Calculated properties

compound, space group, expt., method, result
CrCoNi₂, "Pmmn, #59", -, r²SCAN, max. atomic-sphere spin moment m_s 2.21 Bohr magnetons
Gd₂O₂(SeO₄), "I-42m, #121", -, r²SCAN, max. atomic-sphere spin moment m_s 6.86 Bohr magnetons; average spin splitting in the highest 1 eV of occupied states 0.026 eV; average spin splitting within 1 eV above the conduction band minimum 0.018 eV; min E(other magnetic orders) − min E(altermagnetic orders) 0.0 meV per magnetic atom
FeRh₅Ga₆, "Immm, #71", -, r²SCAN, max. atomic-sphere spin moment m_s 1.73 Bohr magnetons
KFe₂(PO₄)₂, "P2₁/c, #14", -, r2SCAN+U, max. atomic-sphere spin moment m_s 4.05 Bohr magnetons; average spin splitting in the highest 1 eV of occupied states 0.002 eV; average spin splitting within 1 eV above the conduction band minimum 0.002 eV; min E(other magnetic orders) − min E(altermagnetic orders) 3.0 meV per magnetic atom
Pb₂MnO₄, "P-42₁c, #114", -, r2SCAN+U, max. atomic-sphere spin moment m_s 2.61 Bohr magnetons; min E(other magnetic orders) − min E(altermagnetic orders) -0.8 meV per magnetic atom
CrFeRuSi, "F-43m, #216", -, r²SCAN, max. atomic-sphere spin moment m_s 2.06 Bohr magnetons
NpP₂O₆F₂, "C2/m, #12", -, r2SCAN+rVV10, max. atomic-sphere spin moment m_s 2.60 Bohr magnetons
Ba₂ScNpO₆, "Fm-3m, #225", -, r2SCAN+U, max. atomic-sphere spin moment m_s 1.82 Bohr magnetons
VPd₉In₂, "P4/mmm, #123", -, r²SCAN, max. atomic-sphere spin moment m_s 1.47 Bohr magnetons
LaVOS2, C2/m, -, r²SCAN, max. atomic-sphere spin moment m_s 1.75 Bohr magnetons
Sc2Mn17, P1, -, r²SCAN, max. atomic-sphere spin moment m_s 3.73 Bohr magnetons
TlMnAcBr₆, "P-31c, #163", -, r2SCAN+U+rVV10, max. atomic-sphere spin moment m_s 4.57 Bohr magnetons
BaAg₆F₁₂, "R-3m, #166", -, r²SCAN, max. atomic-sphere spin moment m_s 0.22 Bohr magnetons
PuRuB₄, "Cmmm, #65", -, r²SCAN, max. atomic-sphere spin moment m_s 4.27 Bohr magnetons
TlNiInBr6, P312, -, r2SCAN+U+rVV10, max. atomic-sphere spin moment m_s 1.64 Bohr magnetons
NiSO₄, "P2₁/m, #11", "NiSO4 (CrVO4 type, Cmcm): ordered moment = 2.1 μB (for Ni, neutron diffraction)", r2SCAN+U+rVV10, max. atomic-sphere spin moment m_s 1.72 Bohr magnetons; average spin splitting in the highest 1 eV of occupied states 0.048 eV; average spin splitting within 1 eV above the conduction band minimum 0.006 eV; min E(other magnetic orders) − min E(altermagnetic orders) 0.0 meV per magnetic atom
Rb₃U₃Ge₂O₁₃, "P-62c, #190", -, r2SCAN+U, max. atomic-sphere spin moment m_s 0.91 Bohr magnetons; average spin splitting in the highest 1 eV of occupied states 0.000 eV; average spin splitting within 1 eV above the conduction band minimum 0.003 eV; min E(other magnetic orders) − min E(altermagnetic orders) 0.0 meV per magnetic atom
YFeC, "P4₂/mmc, #131", -, r²SCAN, max. atomic-sphere spin moment m_s 2.02 Bohr magnetons; min E(other magnetic orders) − min E(altermagnetic orders) -161 meV per magnetic atom
U₄Al₇Si₅, "I4/mmm, #139", -, r²SCAN, max. atomic-sphere spin moment m_s 1.94 Bohr magnetons; min E(other magnetic orders) − min E(altermagnetic orders) -23 meV per magnetic atom
Zr2Mn2C3, C2/m, -, r²SCAN, max. atomic-sphere spin moment m_s 1.99 Bohr magnetons
Rb₂Co₂PtS₄, "Fmmm, #69", -, r²SCAN, max. atomic-sphere spin moment m_s 1.12 Bohr magnetons; min E(other magnetic orders) − min E(altermagnetic orders) -1.3 meV per magnetic atom
Sr₃Co₂RhO₉, "C2, #5", -, r2SCAN+U, max. atomic-sphere spin moment m_s 2.80 Bohr magnetons
Co₂RuZnC, "P4/mmm, #123", -, r²SCAN, max. atomic-sphere spin moment m_s 1.26 Bohr magnetons; min E(other magnetic orders) − min E(altermagnetic orders) -157 meV per magnetic atom
Cs₂MnBr₄, "Pnma, #62", -, r2SCAN+U+rVV10, max. atomic-sphere spin moment m_s 4.38 Bohr magnetons; min E(other magnetic orders) − min E(altermagnetic orders) -0.6 meV per magnetic atom